Within GGA-PBEsol, orthorhombic BaZn2 in Imma is found to have a mean density of states in a window of roughly ±0.4 eV centred on E_F of 0.672 states/eV per atom, a G_Hill of 9.85 GPa, an isotropic Young's modulus in the Voigt–Reuss–Hill (VRH) scheme of 26.92 GPa, a Poisson's ratio (Hill) of 0.367, a longitudinal sound velocity v_l (polycrystalline) of 2.774 km s⁻¹ and a polycrystalline shear wave velocity of 1.272 km s⁻¹.

tetragonal ordered Ta0.2Nb0.8W in P4/mmm was studied in HSE, where its bulk modulus equals 256 GPa.

Within PBEsol+DMFT, monoclinic PdPtCu2O4 in P2/m (-1% uniaxial strain along [001]) is found to have a calculated electronic band gap of 0.00 eV.

Within CHGNet 0.3.0 (machine-learned potential), orthorhombic ordered Rb0.5K0.5CO in Cmcm (-3% uniaxial strain along [010]) is found to have a cell volume per atom of 17.4 Å³ per atom.

orthorhombic ordered Ta2.5Nb2.5Mn in Pmm2 (Pmm2 order with 52% unlike pairs) was studied in MACE-MPA-0 (machine-learned potential), where its G_Hill equals 58.90 GPa, its isotropic Young's modulus in the Voigt–Reuss–Hill (VRH) scheme equals 160.3 GPa, its energy relative to the Pmmm ordering equals 11.37 meV atom⁻¹, its Poisson's ratio (Hill) equals 0.361, its longitudinal sound velocity v_l (polycrystalline) equals 4.741 km s⁻¹ and its polycrystalline shear wave velocity equals 2.213 km s⁻¹.

Within HSE, monoclinic Ba2SiOSe3 in P21/m is found to have an electron effective mass of 0.71 mₑ.

Within HSE, L12 Ni3Ge is found to have a mean density of states in a window of roughly ±0.4 eV centred on E_F of 0.441 states/eV per atom.

Within GGA-PBEsol, hexagonal HfO (hafnium monoxide) in P-62m is found to have an elastic modulus C33 of 394.8 GPa, an elastic modulus C44 of 147.1 GPa, a Poisson's ratio (Hill) of 0.251, a longitudinal sound velocity v_l (polycrystalline) of 5.550 km s⁻¹, a polycrystalline shear wave velocity of 3.200 km s⁻¹ and a Debye temperature (elastic) of 458.8 K.

tetragonal Ru2NiAl3 in P4/mmm (+1.6% uniaxial strain along [001], other dimensions held) was studied in LAK, where its calculated electronic band gap equals 0.00 eV.

rhombohedral Ga2Se2S in R3m was studied in vdW-DF-cx (remark: doubtful: the cells may differ in a second way, such as a distortion that only some of them made, so their differences needn't come from the stated change), where its formation enthalpy equals -0.61 eV atom⁻¹.

NbW8 in I4/mmm (-1.5% biaxial strain in the (001) plane) was studied in GGA-PBEsol, where its mean density of states in a window of roughly ±0.2 eV centred on E_F equals 0.401 states/eV per atom, its total energy per atom referenced to zero strain equals 13.48 meV atom⁻¹ and its mean in-plane normal stress in the tension-positive convention equals -8.975 GPa.

Within DFT-LDA, cubic Cs3ScF6 (cesium hexafluoroscandate) in Fm-3m is found to have a formation enthalpy of -3.48 eV atom⁻¹.

Within GGA-PBEsol, Sn2BiScSe2S3 in Cm is found to have a median optical transition energy of 2.407 eV.

monoclinic La2NSeF in C2/m was studied in HSE, where its calculated electronic band gap equals 3.05 eV.

Within PET-OMat-S (machine-learned potential), LaPtGaSi in Cmcm is found to have a softest optical mode frequency at q = 0 (negative if unstable) of 69.16 cm-1.

Within GGA-PBEsol, tetragonal AgIn in P4mm (started as P4mm) is found to have a formation enthalpy of 0.01 eV atom⁻¹.

Within WC, trigonal ordered HfSb0.5As0.25P0.25 in P-3m1 is found to have a mean density of states in a window of roughly ±0.2 eV centred on E_F of 0.228 states/eV per atom.

Within DFT-LDA, tetragonal YCrNi6 in P4/mmm is found to have a softest optical mode frequency at q = 0 (negative if unstable) of 103.8 cm-1.

Within N12-SX, triclinic C14H4S12 in P-1 (-1.2% biaxial strain in the (010) plane) is found to have a calculated smallest valence-to-conduction band gap at the same k-point of 2.054 eV.

tetragonal SrMg2Zn2 in I4/mmm was studied in GGA-PBEsol, where its cell volume per atom equals 23.5 Å³ per atom.

monoclinic In5GaAs2Sb4 in Pm was studied in r²SCAN (remark: doubtful), where its mean density of states in a window of roughly ±0.4 eV centred on E_F equals 0.451 states/eV per atom.

α-O in C2/m (+1% uniaxial strain along [010]) was studied in r2SCAN+D3(BJ) (remark: doubtful: a reported test of magnetic order or of stability may not show what is said of it), where its net magnetic moment μ equals 1.00 μB per atom.

monoclinic Li2Ge2Se3 in C2/m was studied in DFT-LDA, where its cell volume per atom equals 21.7 Å³ per atom.

Within DFT-LDA, MgMnSe2 in P4/mmm (at 10 GPa) (remark: not the ground state) is found to have a mean density of states in a window of roughly ±0.4 eV centred on E_F of 0.491 states/eV per atom, a degree of spin polarisation around E_F of -39.80 %, a maximum site-projected spin moment of 3.522 μ_B, a MAE per atom (> 0 for easy axis) of -0.001 meV atom⁻¹, an E_MCA/V (easy axis positive) of -0.013 MJ/m³ and a M_orb for the most magnetic atomic species of 0.036 μ_B.